Simulation summary

electron-impact ion-pair formation of Pt⁺ and Br⁻ from gas-phase PtBr by r²SCAN-D4//ωB97X-D3(BJ) (remark: not checked against measurements) => 0 K thermochemical limit for the reaction 8.84 eV
amorphous SiO₂ with a surface OH density of 4.1 nm⁻², gain peak (mostly the antisymmetric deformation of CH3 bonded to C) in the infrared difference spectrum (after less before, reacting groups only, field normal to the surface, 20 cm-1 line width) of the step O-H* + Si(nPr)Cl3 → O-Si(nPr)Cl2* + HCl, 1.5 nm² cell by r²SCAN+rVV10 (remark: such values missed their lab check in r2SCAN+rVV10; one small patch, and a learned potential made the glass; the product may have lower forms) => band position (harmonic approximation) 1488 1/cm
amorphous In-Ga-Zn-O (In:Ga:Zn = 1:3:2), O atom (neighbours Ga at 1.88 Å (which has 4 O), Ga at 1.91 Å (4 O), Ga at 1.96 Å (5 O)), defect-free, quenched sample 4 by r2SCAN meta-GGA (remark: not checked against measurements; a learned potential made the glass) => O 1s BE shift (initial state only) vs. mean O BE of the defect-free film 0.10 eV
a-Ga-Zn-O (cation ratio Ga:Zn = 1:2), Zn atom (neighbours O at 1.91, 1.94, 2.03 and 2.03 Å; nearest metal Zn at 2.95 Å; 5.06 Å from the defect) at an O vacancy holding one H (charge 0; as H on metal; the missing O was bonded to 1 Ga and 2 Zn; nearest metals Zn at 1.4 Å, Zn at 2.0 Å, Ga at 2.6 Å, Ga at 3.2 Å and Zn at 3.5 Å) by r2SCAN meta-GGA (remark: a learned potential made the glass; this form is never the stable one in HSE06) => s contribution to the local spin moment in the PAW sphere 0.002 electrons, p component of the local spin magnetization in the PAW sphere 0.003 electrons, nd↑ − nd↓ in the atom's PAW sphere 0.003 electrons
3-atom Co cluster on the bare TiN(100) surface, lowest flat-lying form by r²SCAN+rVV10 => shortest Co-Co distance in the cluster 2.27 angstrom, shortest bond length to surface N 1.84 angstrom, net atomic charge summed over the cluster, Bader method -0.08 e, Σm_Hirshfeld over the cluster atoms (spin only) 5.6 Bohr magnetons, E_adh (vs. isolated cluster at its as-adsorbed geometry, positive if bound) 5.32 eV
supported Cu_3 cluster on NH₂- and NH-covered β-Si₃N₄(101̄0) (4.5 and 4.5 per nm², respectively), unreacted with the surface by DFT (PBEsol) (remark: the same calculation in r2SCAN+rVV10 missed its lab check; may include a change of the surface itself) => energy of the heaped or upright form less the flat-lying form -0.12 eV
amorphous In-Ga-Zn-O (In:Ga:Zn = 10:1:1), O atom (bonded to 4 In; to 3 In without the defect; 3.52 Å from the defect) at an O vacancy (charge 0; the missing O was bonded to 3 In; nearest metals In at 1.7 Å, In at 2.1 Å, In at 2.1 Å, In at 3.1 Å and In at 3.6 Å) by HSE06 on r²SCAN geometries (remark: such values missed their lab check; a learned potential made the glass) => ¹⁷O QCC (C_Q) 3.38 MHz
amorphous InGaZnO4, hydroxyl's O at interstitial H (charge +1) by r²SCAN with a full core hole (remark: such values missed their lab check; a learned potential made the glass; some sites aren't minima in HSE06; some sites include a lasting rearrangement of the glass) => mean O K-edge absorption onset over 61 sites (cross-section threshold 0.25 Mb, 1 eV broadening, calibrated to the measured ZnO peak) 533.60 eV, minimum O K-edge absorption onset over 61 sites (cross-section threshold 0.25 Mb, 1 eV broadening, calibrated to the measured ZnO peak) 532.36 eV, highest O K-edge XAS onset energy among 61 sites (at a cross section of 0.25 Mb, broadened by 1 eV, aligned to the experimental ZnO peak) 534.45 eV, 1σ spread in the O K-edge onset energy across 61 sites 0.40 eV, photon energy at which the O K-edge cross-section first reaches 0.25 Mb, averaged over the 4 sites bonded to 1 Ga and 1 Zn (1 eV broadening, calibrated to the measured ZnO peak) 533.63 eV, photon energy at which the O K-edge cross-section first reaches 0.25 Mb, averaged over the 7 sites bonded to 1 Ga and 2 Zn (1 eV broadening, calibrated to the measured ZnO peak) 534.03 eV